First-principles data

yttrium scandium nitride YSc₂N₃ in #12, C_{N} (site 2 of 2), 1 in every 15 substituted / GGA-PBEsol (remark: doubtful) / net μ_spin per cell: 0.099 μB / max. atomic spin moment m_s: 0.021 μB
cadmium mercury chloride CdHgCl₄ in #12, 2D slab, number of layers: 1 / PBE+D3(BJ) / energy of cleavage: 0.19 J m⁻²
NbSTe in R3m / vdW-DF-C09 / E_form: -0.86 eV/atom
LiCu3O2 in R-3m, neutral O interstitial, 24-atom cell / r2SCAN meta-GGA / theoretical width of the largest electronic gap close to E_F: 0.665 eV / theoretical occupied-unoccupied gap: 0.119 eV
NbMoS4 in P-6m2, N substituting for S (next to 3 Nb), under +3% of biaxial strain in the (0001) plane, 6.25% N / PBE+D3(BJ) / cell parameter a: 3.323 angstrom / lattice constant c: 11.85 angstrom / average distance from the dopant site to its 3 nearest neighbors: 2.031 angstrom / lattice volume change on a per-atom basis: -0.349 %
scandium indium aluminum nitride ScIn₂AlN₄, film, in (010) orientation,, ~8 Å thick, indexed on the ordered crystal's axes / GGA-PBE / theoretical minimum vertical band gap: 1.230 eV
In3GaAl2N6 in P1 / r2SCAN meta-GGA / cell parameter a: 3.312 angstrom / length of lattice vector b: 5.387 angstrom / lattice constant c: 8.894 angstrom
hafnium tantalum aluminum carbide HfTaAlC in #164, v_{Hf}⁰, 32-atom cell, μ_i = μ_i(pure element) / MACE-MPA-0 (machine-learned potential) / ΔE_f: 4.34 eV
indium gallium nitride InGaN₂ in #160, v_{N}⁰ (next to 3 Ga and 1 In), 28-atom cell, μ_i = μ_i(pure element) / GGA-PBEsol / ΔE_f: 2.52 eV
Zn₂SiO₄(010) surface in #55, film thickness 9.4 Å / GGA-PBEsol / theoretical band gap: 2.07 eV [experiment: bulk Zn2SiO4 (willemite, R-3): band gap = 5.4 eV]
W-Pb compound WPb₂ in #180, (0001) slab, film thickness 12.6 Å / GGA-PBEsol / work function φ: 4.20 eV
H₂Cd₂O₂BrCl in #156, S_{Br}, 25% S doping / r2SCAN meta-GGA (remark: doubtful) / net μ_spin per cell: 1 μB / max. atomic spin moment m_s: 0.503 μB